formula, symmetry, system, functional, result
orthorhombic CaVCrB6, #44, -1.6% biaxial strain in the (001) plane, HSE12s, DOS near EF (about ±0.2 eV) 0.295 states/eV per atom; E(ε) − E(0) 7.179 meV/atom; average in-plane stress (tensile positive) -8.050 GPa
tetragonal Zr4WMn5, #123, -, optPBE-vdW, DOS near EF (about ±0.2 eV) 0.898 states/eV per atom; spin polarization near EF -28.53 %; maximum local spin moment 0.744 μB